r²SCAN+rVV10 predicts that Cs2UTe4 in I4/mmm has an average partial charge on cesium by Bader partitioning of 0.79 e, an average partial charge on uranium by Bader partitioning of 1.70 e and an average partial charge on tellurium by Bader partitioning of -0.82 e.

r2SCAN predicts that TaFe2B in Cmcm has an average partial charge on tantalum by Bader partitioning of 1.25 e, an average partial charge on iron by Bader partitioning of -0.13 e and an average partial charge on boron by Bader partitioning of -0.98 e.